SbGaN₂ (space group P-4m2) by GGA-PBEsol -> DOS within ~0.2 eV of EF 0.367 states/eV per atom, average Fermi velocity 4.027 10⁵ m/s
MoSe₂, 2D form by HSE -> ionisation energy 5.71 eV